{"formula": "α-cristobalite SiO2(101) (4.9 single silanols per nm²) with adsorbed ZrCl4", "case": "molecularly adsorbed at 0.61 per nm²", "xc": "r2SCAN+rVV10", "deformation energy of the surface [eV]": 0.53, "deformation energy of the adsorbate [eV]": 1.00, "interaction energy of the deformed adsorbate and surface [eV]": -2.60, "nonlocal dispersion term of the adsorption energy [eV]": -0.38, "zero-point energy change on adsorption [eV]": 0.03, "highest harmonic wavenumber of the adsorbate [cm-1]": 398}
{"formula": "CO adsorbed on the hydroxylated monoclinic HfO2 (-111) surface (2.3 terminal OH/nm² and 2.3 bridging OH/nm²)", "case": "molecularly adsorbed at 0.76 per nm²", "xc": "r2SCAN+rVV10", "deformation energy of the surface [eV]": 0.05, "deformation energy of the adsorbate [eV]": 0.00, "interaction energy of the deformed adsorbate and surface [eV]": -0.68, "nonlocal dispersion term of the adsorption energy [eV]": -0.15, "zero-point energy change on adsorption [eV]": 0.05, "highest harmonic wavenumber of the adsorbate [cm-1]": 2227}
{"formula": "atomic Cl adsorbed on bare α-Al2O3(1-102)", "case": "surface coverage 0.82 /nm²", "xc": "r2SCAN+rVV10", "deformation energy of the surface [eV]": 0.65, "interaction energy of the deformed adsorbate and surface [eV]": -2.18, "nonlocal dispersion term of the adsorption energy [eV]": -0.15, "zero-point energy change on adsorption [eV]": 0.03, "highest harmonic wavenumber of the adsorbate [cm-1]": 211}
{"formula": "methanol adsorbed on clean Ru(0001)", "case": "molecularly adsorbed at 0.99 per nm²", "xc": "r2SCAN+rVV10", "deformation energy of the surface [eV]": 0.03, "deformation energy of the adsorbate [eV]": 0.02, "interaction energy of the deformed adsorbate and surface [eV]": -0.96, "nonlocal dispersion term of the adsorption energy [eV]": -0.25, "zero-point energy change on adsorption [eV]": 0.05, "highest harmonic wavenumber of the adsorbate [cm-1]": 3676}
{"formula": "GaCl3 adsorbed on bare Si(100), with buckled dimers (p(2×2))", "case": "coverage 0.85 per nm², intact", "xc": "r2SCAN+rVV10", "remark": "partly dissociated, with a bond stretched by over 18%; at best metastable, as a reacted form is lower in r2SCAN+rVV10", "deformation energy of the surface [eV]": 1.03, "deformation energy of the adsorbate [eV]": 3.09, "interaction energy of the deformed adsorbate and surface [eV]": -6.73, "nonlocal dispersion term of the adsorption energy [eV]": -0.33, "zero-point energy change on adsorption [eV]": 0.01, "highest harmonic wavenumber of the adsorbate [cm-1]": 443}
{"formula": "C2H6 adsorbed on TiN(111), with a full layer of O in the places of the next N", "case": "coverage 1.08 per nm², intact", "xc": "r2SCAN+rVV10", "remark": "an idealized termination", "deformation energy of the surface [eV]": 0.00, "deformation energy of the adsorbate [eV]": 0.00, "interaction energy of the deformed adsorbate and surface [eV]": -0.21, "nonlocal dispersion term of the adsorption energy [eV]": -0.17}
{"formula": "HNMe2 adsorbed on bare rutile TiO2(110)", "case": "molecularly adsorbed at 0.87 per nm²", "xc": "r2SCAN+rVV10", "deformation energy of the surface [eV]": 0.33, "deformation energy of the adsorbate [eV]": 0.04, "interaction energy of the deformed adsorbate and surface [eV]": -2.14, "nonlocal dispersion term of the adsorption energy [eV]": -0.35}